crystal  system  theory  remark  internuclear distance of the fluorine-sulfur bond [Å]  vertical position with respect to the top non-H surface atom prior to adsorption [Å]
clean (100) surface of silicon with p(2×2) ordering of buckled dimers  F atom (in FS; bonded to S) of reacted SF4 (split into FS (on Si) and 3 × F (on Si)), coverage 0.85 per nm²  r2SCAN+rVV10  other products may be lower  1.64  2.4
clean W(110) surface  F atom (in FS; bonded to S) of reacted SF6 (split into FS (on W) and 5 × F (on W)), coverage 0.88 per nm²  r2SCAN+rVV10  other products may be lower  1.72  3.2